DFT results

## cubic Zr$_{12}$Co$_6$In (Im$\bar{3}$)
r2SCAN results
zirconium 4d density of states at the Fermi energy per eV per zirconium atom: 1.16
cobalt 3d density of states at the Fermi energy per eV per cobalt atom: 0.59
indium 5s density of states at the Fermi energy per eV per indium atom: 0.040
indium 5p density of states at the Fermi energy per eV per indium atom: 0.62

## monoclinic CeAm$_2$TaO$_6$ (P2$_1$/c)
r2SCAN+U results
magnitude of m$_s$(Ce) with SOC: 0.93 Bohr magnetons
magnitude of m$_s$(Am) with SOC: 5.86 Bohr magnetons

## monoclinic ThSe$_2$Cl$_2$ (C2/m)
r2SCAN+rVV10 results
m$_{dh}$*: 5.1 m₀
effective density of states in the valence band at 300 K: 2.9e+20 per cm³
energy separation between the two highest valence bands: 0.58 eV

## orthorhombic Li$_2$GeSiSe$_4$ (Pmn2$_1$)
HSE06 results
theoretical minimum direct energy gap: 2.34 eV
theoretical band gap in the presence of spin-orbit coupling: 1.97 eV

## tetragonal NbCuIn (I4mm)
r2SCAN results
N(E$_F$): 0.35 per eV per atom

## tetragonal Hf$_2$Rh$_5$AlB$_2$ (P4/mbm)
r2SCAN results
real part of the dielectric function at 633 nm: 5.0
absorptive part ε$_2$ of the complex permittivity for 633 nm light: 19

## hexagonal K$_2$NaAs (P6$_3$/mmc)
r2SCAN+rVV10 results
E_above_hull: 0.0 meV per atom
cohesive energy per atom: 2.03 eV per atom
mass density: 2.31 g/cm^3

## La2NiN3 (Immm)
HSE06 results
theoretical E$_g$: 0.00 eV

## NbTeSeI2 (C2/m)
r2SCAN+rVV10 results
m$_{dh}$*: 2.5 m₀
effective density of states in the valence band at 300 K: 9.8e+19 per cm³
energy separation between the two highest valence bands: 0.47 eV

## orthorhombic Li$_2$MgBr$_4$ (Cmmm)
r2SCAN results
electron density-of-states effective mass: 0.33 m₀
300 K effective density of conduction-band states N$_C$: 4.8e+18 per cm³
CB1–CB2 separation: 1.11 eV
hole effective mass m$_h$*: 1.9 m₀
m$_{dh}$*: 6.0 m₀
effective density of states in the valence band at 300 K: 3.7e+20 per cm³

## NaRuH2Cl8 (C2/m)
r2SCAN+rVV10 shifted to the HSE06 gap results
theoretical energy difference ΔE (absorption onset minus band gap): 0.03 eV
direct absorption onset at α = 10 μm⁻¹: 2.06 eV
direct absorption coefficient at 589 nm: 12 per μm
ideal solar cell efficiency η (thickness L = 0.5 μm, direct absorption): 25.6 %

## triclinic PbCuF$_6$ (P$\bar{1}$)
r2SCAN results
bulk modulus divided by modulus of rigidity: 1.18
longitudinal acoustic velocity: 3.03 km/s
transverse elastic wave velocity v$_t$: 1.91 km/s
average sound speed v$_{avg}$: 2.10 km/s
characteristic Debye temperature Θ: 261 K
glass limit of κ$_{lat}$: 0.66 W/m-K

## rhombohedral Li$_3$PuS$_3$ (R$\bar{3}$)
r2SCAN results
electron density-of-states effective mass: 8.2 m₀
300 K effective density of conduction-band states N$_C$: 5.9e+20 per cm³
splitting between the lowest CB and the next like-spin CB: 0.00 eV
absolute energy difference between the majority- and minority-spin conduction band edges: 1.51 eV
hole effective mass m$_h$*: 19 m₀
m$_{dh}$*: 11 m₀

## triclinic C$_{16}$H$_{15}$FN$_4$O (P$\bar{1}$)
r2SCAN+rVV10 results
energy separation between the two highest valence bands: 0.15 eV

## C2H3O7PU (No. 14)
r2SCAN+rVV10 results
average volume per atom: 11.5 Å3/atom

## GaW4S8 (F-43m)
r2SCAN results
Bader partial charge averaged over Ga sites: 1.31 e
Bader partial charge averaged over W sites: 1.38 e
Bader partial charge averaged over S sites: -0.85 e

## rhombohedral ScPd$_3$Au$_3$ (R$\bar{3}$)
HSE06 results
theoretical E$_g$: 0.00 eV

## rhombohedral LaYPS (R3m)
r2SCAN results
plasma energy: 4.58 eV
v$_F$,rms: 7.57 ×10⁵ m/s
bulk resistivity × electron mean free path: 18.3 ×10⁻¹⁶ Ω m²
minimum unscreened plasma frequency: 4.54 eV
largest principal plasma frequency: 4.65 eV
resistivity × MFP along the best axis: 17.4 ×10⁻¹⁶ Ω m²

## triclinic C$_{28}$H$_{30}$O$_2$S$_2$ (P$\bar{1}$)
r2SCAN+rVV10 results
absolute value of the nuclear quadrupole coupling constant of sulfur: 26.5 MHz
maximum sulfur nuclear quadrupole resonance (NQR) frequency: 13.7 MHz

## monoclinic Lu$_2$NBr$_3$ (C2/m)
r2SCAN+rVV10 results
electron effective mass m*: 1.20 m₀

## monoclinic Ti$_2$O$_3$ (Cc)
r2SCAN+U results
ΔH$_f$: -3.08 eV per atom
expt.: Ti2O3 (R-3c): formation enthalpy = -1520.8 kJ/mol, or -3.1525 eV/atom (298 K)

## tetragonal Y$_6$ScIn (P4/mmm)
r2SCAN results
plasma energy: 1.83 eV
v$_F$,rms: 2.13 ×10⁵ m/s
bulk resistivity × electron mean free path: 33.6 ×10⁻¹⁶ Ω m²
minimum unscreened plasma frequency: 1.59 eV
largest principal plasma frequency: 1.93 eV
resistivity × MFP along the best axis: 30.3 ×10⁻¹⁶ Ω m²

## cubic Sr$_2$HoReO$_6$ (Fm$\bar{3}$m)
r2SCAN results
Re spin moment magnitude (with SOC, without 4f moments): 0.89 Bohr magnetons
net non-4f spin moment including spin–orbit interaction: 1.93 μB per formula unit

## hexagonal Mg$_2$Co$_3$Sn (P6$_3$/mmc)
r2SCAN results
local magnetic moment on Mg: -0.07 Bohr magnetons
local magnetic moment on Co: 1.72 Bohr magnetons

## monoclinic Li$_5$V$_2$N$_5$ (C2/m)
r2SCAN shifted to the HSE06 gap results
refractive index at 589 nm for light polarized along a: 2.60
index of refraction for b-polarized light (589 nm): 2.94
n(589 nm, E ⊥ ab): 3.11

## tetragonal NaMg$_2$AlS$_4$ (I$\bar{4}$2m)
r2SCAN results
E_above_hull: 30 meV per atom
cohesive energy per atom: 4.01 eV per atom
mass density: 2.08 g/cm^3

## rhombohedral Zn$_2$In$_2$O$_5$ (R3m)
r2SCAN results
shear modulus μ: 47.7 GPa
Young's modulus: 130 GPa
transverse contraction ratio: 0.36
mass density: 6.30 g/cm^3
bulk modulus: 153 GPa
A$_U$: 0.38

## orthorhombic Sr$_5$Ti$_4$MoO$_{15}$ (Cmmm)
r2SCAN+U results
maximum integrated spin magnetization within an atomic sphere: 1.03 Bohr magnetons

## monoclinic AgHI (C2/m)
r2SCAN shifted to the HSE06 gap + spin-orbit coupling results
direct absorption onset at α = 1 μm⁻¹: 3.00 eV
theoretical energy difference ΔE (absorption onset minus band gap): 0.02 eV
direct absorption onset at α = 10 μm⁻¹: 4.05 eV
direct absorption coefficient at 589 nm: 0.00 per μm
ideal solar cell efficiency η (thickness L = 0.5 μm, direct absorption): 4.3 %

## orthorhombic Rb$_2$MoO$_3$(SeO$_3$) (Pnma)
r2SCAN results
energy separation between the two highest valence bands: 0.00 eV

## rhombohedral CaPb$_3$Br$_8$ (R$\bar{3}$m)
r2SCAN+rVV10 results
ΔH$_f$: -1.33 eV per atom

## monoclinic Ba$_2$Pd$_6$CuSb (C2/m)
r2SCAN results
average volume per atom: 22.5 Å3/atom